Crystal, Symmetry, Theory, Bulk modulus K [GPa]
BSeS, P-1, vdW-DF2, 14
SrLaGa8, C2/m, MACE-MPA-0 (machine-learned potential), 48
TiTaCr2C4, R-3m, PET-OMat-S (machine-learned potential), 244
Sc2CdGa2, P4/mbm, SevenNet-l3i5 (machine-learned potential), 79